Compound  Space group  Method  Hole mass (along a) [m_e]  Hole mass (along b) [m_e]  Hole mass (along c) [m_e]
Rb2Au2SeS  Amm2  r2SCAN+rVV10  0.56  1.1  3.2